DFT results

At the PW91 level, TeSe(110) [#123] (17.2 Å thin film) (remark: doubtful) shows a density of states within about 0.2 eV of the Fermi level of 0.607 states/eV per atom.
According to GGA-PBEsol, TaSi2C3(11-20) [#156] (4.7 Å thin film) has a density of states within about 0.2 eV of the Fermi level of 0.279 states/eV per atom.
At the r²SCAN level, the (010) surface of FeB-type YNi [Pnma] (8.1 Å film) shows a density of states within about 0.2 eV of the Fermi level of 0.685 states/eV per atom.
At the GGA-PBE level, anti-ThCr2Si2-type La2BiO2(101) (3.9 Å thin film) shows a density of states within about 0.2 eV of the Fermi level of 0.465 states/eV per atom.
According to rev-vdW-DF2, AlB2-type molybdenum diboride has a density of states within about 0.2 eV of the Fermi level of 0.496 states/eV per atom and a mean Fermi velocity of 6.469 10⁵ m/s.
According to GGA-PBE, the (110) surface of TaVRu2 [P4/mmm] (4.1 Å film) has a density of states within about 0.2 eV of the Fermi level of 1.260 states/eV per atom.
According to WC, Fe2PtNi [#47] has a density of states within about 0.2 eV of the Fermi level of 0.646 states/eV per atom, a mean Fermi velocity of 4.141 10⁵ m/s, a spin polarisation near the Fermi level of -50.54 % and a largest spin moment on one atom of 2.802 μB.
At the LDA (VWN) level, NaCl-type indium phosphide shows a density of states within about 0.2 eV of the Fermi level of 0.533 states/eV per atom and a mean Fermi velocity of 7.601 10⁵ m/s.
According to vdW-DF-cx, rocksalt scandium phosphide(001) [#225] (5.3 Å thin film) (remark: doubtful) has a density of states within about 0.2 eV of the Fermi level of 0.073 states/eV per atom.
At the GGA-PBE level, ordered Hf0.5Ti0.5N(110) [#123] (8.8 Å thin film) shows a density of states within about 0.2 eV of the Fermi level of 0.506 states/eV per atom.
According to DFT-LDA, ordered W0.5Mo0.5Si2(100) [#65] (9.0 Å thin film) has a density of states within about 0.2 eV of the Fermi level of 0.455 states/eV per atom.
At the WC level, the (010) surface of TiVCo2Si2 [P21/m] (5.5 Å film) shows a density of states within about 0.2 eV of the Fermi level of 1.305 states/eV per atom.
At the WC level, ZnPb(110) [#221] (7.8 Å thin film) shows a density of states within about 0.2 eV of the Fermi level of 0.503 states/eV per atom.
At the DFT-LDA level, ordered Ta0.5Nb0.5Al3 [#12] shows a density of states within about 0.2 eV of the Fermi level of 0.141 states/eV per atom.
According to GGA-PBE, the (10-10) surface of 1T-LiTiS2 [P-3m1] (11.7 Å film) has a density of states within about 0.2 eV of the Fermi level of 0.370 states/eV per atom.
According to DFT-LDA, NbWS4 [#8] has a density of states within about 0.2 eV of the Fermi level of 0.457 states/eV per atom.